We ran LDA (VWN) on cubic LaFeO3 [Pm-3m] and found that its total magnetic moment per atom is 0.6 μB per atom. In the lab, LaFeO3 (orthorhombic perovskite, Pnma) shows a saturation moment per atom of 0.0088 μB (single crystal, in a saturating field, weak ferromagnetic moment of canted antiferromagnet, bulk).
When BaCa2Br6 [P-31m] (+2.4% uniaxial strain along [0001], other dimensions held) is calculated with GGA-PBEsol, the computed direct gap Eg,dir is 4.707 eV.